Computed values

| Formula | Case | Method | Remark | Result |
|---|---|---|---|---|
| ZnF2(110) | ligand transfer F* + SiBr4 → Br* + SiFBr3, which hands Br to a top Zn atom (originally bonded to 5 F), 1.65 nm² cell | RPBE//r2SCAN+rVV10 | r2SCAN+rVV10 missed its lab check on barriers; a more strongly bound state lies off this path | maximum energy climb along the path through desorption, from any state to a later one 1.05 eV |
| non-crystalline InGaZnO4 with 6.9 surface OH per nm² | reaction O-H* + O-AlEt2* → (O)2AlEt* + C2H6 (later ligand exchange; following O-H* + AlEt3 → O-AlEt2* + C2H6; the grafted Al is bonded to one O and one OH of the surface), A = 1.16 nm² per surface cell | r2SCAN+rVV10 | this method missed its lab check on barriers; one patch of a glass that a learned potential made; other bonds change too; the path ends above the lowest product, and the step's own rise may be far lower; the products lie above the transition state; the saddle covers only part of the step | overall barrier height, largest energy difference between any state and a later, higher one, counting desorption 1.18 eV |
| hydroxylated (101) surface of α-cristobalite SiO2 with 4.9 single silanol groups nm⁻² | etch step (*NH)3SiF + HF(g) + HF(g) → (*NH)2SiF2 + *NH2 + HF(g) (HF breaking the Si-N back bond, with a second HF as the proton's relay; NH in place of three of the site's O neighbours), surface area of 1.63 nm² per cell | r2SCAN+rVV10 | this method missed its lab check on barriers; a better way to the gas may need less; a higher saddle may lie on the way; the saddle covers only a later part of the step | maximum energy climb along the path through desorption, from any state to a later one 0.67 eV |
| Si(100)-2×1 with both atoms of every dimer capped by a single H | reaction Si-H* + Sb(NMe2)3 → Si-Sb(NMe2)2* + HNMe2 (ligand exchange on a hydrogen-ended surface), A = 1.18 nm² per surface cell | ωB97M-V//r2SCAN+rVV10 | not checked against measurements; includes a rearrangement after desorption | overall barrier height, largest energy difference between any state and a later, higher one, counting desorption 0.77 eV |
| inward diffusion of N at the ferromagnetic Ni(111) surface | 2.1 N atoms/nm², from its most stable site up to 2.15 Å deep to that 2.15 to 4.3 Å deep | BEEF-vdW on rescaled rev-vdW-DF2 geometries | the same calculation in rev-vdW-DF2 missed its lab check | overall classical barrier height (ZPE excluded) 1.86 eV |
| La2O3 (0001) (hexagonal, hydroxylated, 10.0 OH/nm²) | reaction O-La(iPrCp)2* + H2O → O-La(iPrCp)(OH)* + iPrCpH (co-reactant's ligand exchange; following O-H* + La(iPrCp)3 → O-La(iPrCp)2* + iPrCpH; the grafted La is bonded to one O and two OH of the surface), A = 1.20 nm² per surface cell | RPBE//r2SCAN+rVV10 | r2SCAN+rVV10 missed its lab check on barriers; the barrier may be largely the molecule's release from another site; the path ends above the lowest product, and the step's own rise may be far lower | overall barrier height, largest energy difference between any state and a later, higher one, counting desorption 0.58 eV |
| N migration toward the Al/Ni-terminated (110) face of NiAl from just beneath it | nitrogen overlayer of 5.7 atoms/nm² (4 per cell), most loosely bound atom migrating from its most stable interstitial site in the top 2.15 Å to its most stable adsorption site, others left adsorbed | RPBE on rescaled rev-vdW-DF2 geometries | not checked against measurements | overall classical barrier height (ZPE excluded) 0.98 eV |
| O migration toward the Si/Ti-terminated (0001) face of Ti5Si3 from just beneath it | oxygen overlayer of 4.2 atoms/nm² (2 per cell), most loosely bound atom migrating from its most stable interstitial site in the top 2.15 Å to its most stable adsorption site, others left adsorbed | BEEF-vdW on rescaled rev-vdW-DF2 geometries | not checked against measurements; the saddle leads to a state with another adatom moved | overall classical barrier height (ZPE excluded) 2.52 eV |
| outdiffusion of nitrogen at the ZrSi2(021) surface with Si termination | lattice axes ordered c < a < b, the least strongly bound of 4.9 N/nm² adsorbed atoms (3 per cell), the others staying on the surface, from its preferred site 2.58 to 5.16 Å below the surface up to its preferred site in the top 2.58 Å | r2SCAN+rVV10 on rescaled rev-vdW-DF2 geometries | not checked against measurements; a lower route may have been missed | overall classical barrier height (ZPE excluded) 0.60 eV |
| outward diffusion of P at the Pt(111) surface | 2.1 P atoms/nm², from its most stable site up to 2.15 Å deep to that on the surface | rev-vdW-DF2 | not checked against measurements; the highest saddle may be that of a move along the surface | overall classical barrier height (ZPE excluded) 0.42 eV; shift in activation energy due to zero-point vibrations -0.02 eV; kinetic prefactor (300 °C) 6.6e+12 s⁻¹ |
| out-diffusion of nitrogen at the (0001) face of titanium | nitrogen at 1.9 atoms per nm², moving from its lowest energy minimum at depths of 2.15 to 4.3 Å to its lowest at depths up to 2.15 Å | RPBE on rescaled rev-vdW-DF2 geometries | the same calculation in rev-vdW-DF2 missed its lab check; magnetic, but relaxed without spin | overall classical barrier height (ZPE excluded) 2.25 eV |
| N diffusion toward the surface at the Si-terminated (021) face of C49-phase TiSi2 | axes a < c < b, the most weakly bound atom of an adsorbed layer of 4.9 N atoms/nm² (4 per cell), with the others left on the surface, from its most stable site 2.37 to 4.73 Å deep to that up to 2.37 Å deep | BEEF-vdW on rescaled rev-vdW-DF2 geometries | not checked against measurements; the real surface would probably be partly covered by its own adatoms; a lower minimum on the inner side makes the barrier from there higher | overall classical barrier height (ZPE excluded) 1.34 eV |
| inward diffusion of H at the Mo(100) surface | the most weakly bound atom of an adsorbed layer of 10.1 H atoms/nm² (8 per cell), with the others left on the surface, from its most stable site up to 2.15 Å deep to that 2.15 to 4.3 Å deep | RPBE on rescaled rev-vdW-DF2 geometries | not checked against measurements | overall classical barrier height (ZPE excluded) 0.40 eV |
| α-AlF3 (01-12) surface with one additional AlF3 unit on it | ligand transfer F* + Si(CH3)3(NMe2) → NMe2* + SiF(CH3)3, which hands NMe2 to the added Al atom (originally bonded to 5 F), surface area of 1.92 nm² per cell | rev-vdW-DF2//r2SCAN+rVV10 | r2SCAN+rVV10 missed its lab check on barriers; the product has a lower form | maximum energy climb along the path through desorption, from any state to a later one 2.18 eV |
| GaF3(01-12) with one added GaF3 unit | ligand transfer F* + HCl → Cl* + HF, which hands Cl to the added Ga atom (originally bonded to 6 F), 2.01 nm² cell | RPBE//r2SCAN+rVV10 | r2SCAN+rVV10 missed its lab check on barriers; a barrierless path may exist; a surface atom is also pulled from its site; the product has a lower form; the saddle may be that of another motion | maximum energy climb along the path through desorption, from any state to a later one 0.69 eV |
| O diffusion in tetragonal MoSi2 from the subsurface toward the Si-terminated (112) facet | oxygen overlayer of 9.7 atoms/nm² (8 per cell), most loosely bound atom migrating from its most stable interstitial site in the top 2.15 Å to its most stable adsorption site, others left adsorbed | BEEF-vdW on rescaled rev-vdW-DF2 geometries | not checked against measurements; the layer reconstructs the surface, and other reconstructions may be lower; a whole plane shifted sideways, so it may depend on the slab's size; metastable, as a structure with a displaced host atom lies over 1 eV lower | overall classical barrier height (ZPE excluded) 0.34 eV |
| F diffusion into the Ni/Si-terminated NiSi(111) surface | lattice parameters b < a < c, 1.3 F atoms per nm², most stable surface site → most stable site 0–2.15 Å deep | BEEF-vdW on rescaled rev-vdW-DF2 geometries | not checked against measurements; a whole plane shifted sideways, so it may depend on the slab's size; the saddle leads to a state with a displaced host atom | overall classical barrier height (ZPE excluded) 3.56 eV |
| hydroxylated MgO(111), with 13.1 bridging OH per nm² | reaction O-H* + O-Mg(OH)* → (O)2Mg* + H2O (condensation; following O-H* + MgCp2 → O-Mg(C5H5)* + CpH and then O-Mg(C5H5)* + H2O → O-Mg(OH)* + CpH; the grafted Mg is bonded to one O and two OH of the surface), 0.91 nm² cell | rev-vdW-DF2//r2SCAN+rVV10 | not checked against measurements; other bonds change too; the saddle may be that of another motion | largest energy rise from any state to any later state along the reaction coordinate, including product desorption 2.20 eV |
| H/4H-SiC(0001) at a coverage of one H on every surface Si site | etch step (*C)3Si• + ClF3(g) → (*C)3SiF + ClF2(g) (the dangling bond taking F from ClF3), simulation cell of 0.98 nm² | HSE06-D3(BJ)//r2SCAN+rVV10 | this method missed its lab check on barriers; a state is metallic, and so sensitive to the k-mesh; a structure isn't fully relaxed; its electronic state is in doubt; no saddle was found; on the hexagonally stacked one of this polytype's two terraces; semilocal DFT tends to lower or remove radicals' barriers | overall activation barrier including desorption (largest uphill energy difference from any state to a later one) 0.08 eV |
| hydroxylated bixbyite In2O3(111), with 3.4 bridging OH per nm² | reaction O-H* + SiH3(NiPr2) → O-SiH3* + HNiPr2 (first ligand exchange), 1.78 nm² cell | HSE06-D3(BJ)//r2SCAN+rVV10 | r2SCAN+rVV10 missed its lab check on barriers; a barrierless path may exist; a lower path may exist; the path ends above the lowest product, and the step's own rise may be far lower; the saddle may be that of another motion | overall barrier height, largest energy difference between any state and a later, higher one, counting desorption 1.32 eV |
| (100) surface of β-ZrF4 with one ZrF4 unit added | ligand transfer F* + AlCl(CH3)2 → CH3* + AlFCl(CH3), which hands CH3 to the added Zr atom (originally bonded to 6 F), surface area of 1.54 nm² per cell | rev-vdW-DF2//r2SCAN+rVV10 | r2SCAN+rVV10 missed its lab check on barriers; a higher saddle may lie on the way; a lower path may exist; a surface atom is also pulled from its site; the product has a lower form | maximum energy climb along the path through desorption, from any state to a later one 2.48 eV |
| outdiffusion of oxygen at the PtSi(011) surface with Si termination | b < a < c, 1.3 O/nm², deeper (2.37–4.73 Å) to shallower (≤ 2.37 Å) most stable site | RPBE on rescaled rev-vdW-DF2 geometries | not checked against measurements | overall classical barrier height (ZPE excluded) 0.77 eV |
| outward diffusion of O at the stepped Ru(10-15) surface | the most weakly bound atom of an adsorbed layer of 4.9 O atoms/nm² (5 per cell), with the others left on the surface, from its most stable site up to 2.15 Å deep to that on the surface | RPBE on rescaled rev-vdW-DF2 geometries | not checked against measurements | overall classical barrier height (ZPE excluded) 0.04 eV |
| fluorinated α-Al2O3(0001), with 10.2 F per nm² | ligand transfer F* + AlCl2(CH3) → Cl* + AlFCl(CH3), which hands Cl to a top Al atom (originally bonded to 2 O and 2 F), 1.37 nm² cell | RPBE//r2SCAN+rVV10 | r2SCAN+rVV10 missed its lab check on barriers; a higher saddle may lie on the way; a lower path may exist; a more strongly bound state lies off this path; the starting site has a lower form | maximum energy climb along the path through desorption, from any state to a later one 0.70 eV |
| fluorinated m-HfO2(-111), F areal density 18.3 × 10¹⁴ cm⁻² | ligand transfer F* + In(CH3)3 → CH3* + InF(CH3)2, which hands CH3 to a top Hf atom (originally bonded to 5 F and 3 O), surface area of 1.31 nm² per cell | ωB97M-V//r2SCAN+rVV10 | r2SCAN+rVV10 missed its lab check on barriers; a barrierless path may exist; a lower path may exist; a more strongly bound state lies off this path; the starting site has a lower form; the surface is metastable, as it has a lower form | maximum energy climb along the path through desorption, from any state to a later one 1.91 eV |
| Pd(111) with 1.0 F/nm² on the terrace | etch step *PdF + *F → PdF2(g) (the Pd is an adatom, and takes F from the terrace), surface area of 1.05 nm² per cell | RPBE//r2SCAN+rVV10 | not checked against measurements; its electronic state is in doubt; the open-shell product is less sure; the saddle may be that of another motion | maximum energy climb along the path through desorption, from any state to a later one 1.93 eV |
| GaAs(110), with one OH on each top Ga and one H on each top As | reaction O-H* + Ti(NMe2)4 → O-Ti(NMe2)3* + HNMe2 (first ligand exchange), 1.35 nm² cell | ωB97M-V//r2SCAN+rVV10 | r2SCAN+rVV10 missed its lab check on barriers; the path ends above the lowest product, and the step's own rise may be far lower | overall barrier height, largest energy difference between any state and a later, higher one, counting desorption 0.37 eV |
| (10-10) face of GaN with no preadsorbed species | etch step *NH2 + *NH → *N + NH3(g) (NH3 forming from NH2 and a neighbouring NH; once the site has reacted with 3 HBr), simulation cell of 0.99 nm² | RPBE//r2SCAN+rVV10 | not checked against measurements; a better way to the gas may need less; a higher saddle may lie on the way; includes a rearrangement after desorption; the initial surface may have a lower form | overall activation barrier including desorption (largest uphill energy difference from any state to a later one) 2.94 eV |
| Si diffusion into the Ir(111) surface | Si coverage 1.7 nm⁻², inward, lowest-energy surface site → lowest-energy site at 2.15–4.3 Å depth | rev-vdW-DF2 | not checked against measurements; the saddle leads to a state with a displaced host atom | overall classical barrier height (ZPE excluded) 4.81 eV; shift in activation energy due to zero-point vibrations 0.02 eV |
| inward diffusion of F at the Al-terminated gamma-TiAl(110) surface | indices of the four-atom cell, the most weakly bound atom of an adsorbed layer of 4.4 F atoms/nm² (3 per cell), with the others left on the surface, from its most stable site on the surface to that up to 2.15 Å deep | rev-vdW-DF2 | not checked against measurements; the saddle leads to a state with another adatom moved | overall classical barrier height (ZPE excluded) 2.47 eV; shift in activation energy due to zero-point vibrations 0 eV; kinetic prefactor (300 °C) 3.8e+12 s⁻¹ |
| bare tetragonal W2N(001), of the β-Mo2N type | etch step *W + *NH2 + HF(g) → *W-F + NH3(g) (HF turning NH2 into NH3; once the site has reacted with 2 HF), surface area of 1.46 nm² per cell | rev-vdW-DF2//r2SCAN+rVV10 | not checked against measurements; a better way to the gas may need less; a higher saddle may lie on the way; its electronic state is in doubt; the surface is metastable, as it has a lower form | maximum energy climb along the path through desorption, from any state to a later one 1.81 eV |
| otherwise H-covered 2×1 surface of diamond(001) | reaction H(g) + SiH3* → SiH2* + H2(g) (abstraction by a radical) at a surface C atom, neighbouring C capped by H, 1.01 nm² simulation cell | RPBE//r2SCAN+rVV10 | r2SCAN+rVV10 missed its lab check on barriers; no saddle was found | overall barrier height, largest energy difference between any state and a later, higher one, counting desorption 0.06 eV |